First-principles data

With DFT (r2SCAN), we obtain for a sheet of GeTiSe3 [R-3] (2 layers) a computed smallest direct gap of 0.493 eV. With hybrid DFT (HSE06), we obtain for the (010) surface of Pb5S2SeTe2 [Imm2] (6.2 Å film) a mean distance to the nearest neighbour of 2.819 Å, a distance between the film's outermost nuclei of 3.641 Å and a shortest distance between two atoms of 2.653 Å. With LDA+U, we obtain for a Se dopant on an O site (Se_{O}) (1-fold site) in α-vanadium pentoxide (1 out of 20) a computed widest gap near the Fermi level of 1.094 eV and a computed gap between filled and empty levels of 1.094 eV. As measured, undoped V2O5 (orthorhombic, Pmmn) has an optical gap of 2.2 eV (single crystal, optical absorption edge). With optB88-vdW, we obtain for a neutral native Bi interstitial (Bi_{i}) in Bi2Sn6Pd [P31m] (27-atom simulation cell) a density of states within about 0.4 eV of the Fermi level of 0.475 states/eV per atom. Calculations on a Li dopant on a Pd site (Li_{Pd}) (site 3 of 3) in CuPd2Y3 [P-3m1] (1 out of 12) with DFT (PBEsol) yield a substitution energy of 1.8 eV. Calculations on a Sb dopant on a S site (Sb_{S}) (site 1 of 2) in a sheet of ZrS2Br2 (doped with 8.33% antimony) with BEEF-vdW (remark: doubtful) yield an ionization energy of 5.8 eV. Calculations on the (100) facet of Ga2InN2As [Imm2] (film thickness 6.9 Å) with MS-B86bl yield a density of states within about 0.2 eV of the Fermi level of 0.050 states/eV per atom. With DFT-LDA, we obtain for MoSc3N4 [P2/c] a density of states within about 0.4 eV of the Fermi level of 0.203 states/eV per atom. With hybrid DFT (HSE06), we obtain for a Na dopant on a Sr site (Na_{Sr}) (next to 3 Au and 4 Cu) in CuAuSr2 [P2_1/m] (1 out of 16) a density of states within about 0.4 eV of the Fermi level of 0.437 states/eV per atom. With DFT (r2SCAN), we obtain for a neutral C-site vacancy (V_{C}) (site 2 of 2) in NbZr5C6 [C2/m] (36-atom simulation cell) a mean outward shift of the defect site's first shell of neighbours of 0.088 Å and a largest shift of a host atom of 0.150 Å. Calculations on the (100) facet of SnZn2Ag2 [P4/mbm] (film thickness 11.7 Å) with DFT (PBEsol) yield a work function of 4.4 eV. Calculations on a neutral Ag-on-Ni antisite defect (Ag_{Ni}) in AgNi4Zr [F-43m] (24-atom cell, chemical potentials of the pure elements) with r2SCAN+rVV10 yield a formation energy of 1.3 eV. Calculations on the (110) facet of ordered In0.5Ga0.5As0.5Sb0.5 [P4mm] (film thickness 10.8 Å) with hybrid DFT (HSE06) yield a work function of 4.3 eV. With hybrid DFT (HSE06), we obtain for a Mg dopant on a Pt site (Mg_{Pt}) in Cr3Si-type PtNb3 (1 out of 8) a substitution energy of 2.5 eV. With rVV10, we obtain for a sheet of GeAsSe [C2/m] (3 layers) an electron affinity of 4.7 eV. Calculations on a (100) film of FePtNi (about 8 Å thick (on the ordered crystal's own axes)) with MS-PBEl yield a magnetic moment of 1.4 μB per atom. With DFT (PBEsol), we obtain for the (010) facet of RhFeS4 [P2_1/c] (film thickness 8.2 Å) a computed band gap of 0.0 eV. With PBEsol+U, we obtain for the (100) surface of Ca2CuO3 [Immm] (9.7 Å film) a density of states within about 0.2 eV of the Fermi level of 0.214 states/eV per atom. With DFT (r2SCAN), we obtain for a Si dopant on a Mo site (Si_{Mo}) in cubic MoBaO3 (1 out of 8) a density of states within about 0.4 eV of the Fermi level of 0.362 states/eV per atom. With AM05, we obtain for the (100) facet of NiTiGe2 [P4/nmm] (film thickness 11.0 Å) a density of states within about 0.2 eV of the Fermi level of 0.742 states/eV per atom. Calculations on the (010) facet of AgYSrSTe2 [Cmcm] (film thickness 7.1 Å) with r2SCAN+D3(BJ) yield an electron affinity of 2.4 eV. Calculations on the (10-10) facet of Na3Sr3Sb2Bi [P-62m] (film thickness 21.3 Å) with MS1 yield an ionization energy of 2.8 eV. With DFT (r2SCAN), we obtain for a neutral Ga vacancy in Mg5Rh4Ga2 [P-1] (33-atom cell) a density of states within about 0.4 eV of the Fermi level of 0.305 states/eV per atom. Calculations on a nanosheet of 1T'-tungsten ditelluride [P2_1/m] (thickness of 4 layers) with optPBE-vdW yield a density of states within about 0.2 eV of the Fermi level of 0.190 states/eV per atom. With DFT (PBEsol), we obtain for ZnIrLa [Pnma] a density of states within about 0.4 eV of the Fermi level of 0.509 states/eV per atom. With DFT (r2SCAN), we obtain for PtCo5Mn6 [Immm] a volume of 12 Å³ per atom. With DFT (PBEsol), we obtain for neutral C at an interstitial site (C_{i}) in In2ZnPdPt2Ti3 [Amm2] (27-atom cell, chemical potentials of the pure elements) a formation energy of 1.4 eV. With DFT (PBEsol), we obtain for the (101) facet of GaFe4Hf5 [P4/mmm] (film thickness 9.2 Å) (remark: doubtful) a magnetic moment of 0.1 μB per atom. Calculations on LaCrO4 [P21/c] with r2SCAN+rVV10 (remark: doubtful: it includes the strain energy of another functional's geometry) yield a formation energy of -2.9 eV per atom. With DFT (r2SCAN), we obtain for Cs2NaMnH6 [P-3m1] a magnetic moment of 0.2 μB per atom. Calculations on the (100) surface of TiSiNbGe3 [C2] (6.4 Å film) with PET-OMat-S (machine-learned potential) yield a surface energy of 1.5 J/m². Calculations on the (001) surface of Zr2CoGe [P21/m] (6.9 Å film) with DFT (r2SCAN) yield a density of states within about 0.2 eV of the Fermi level of 0.853 states/eV per atom.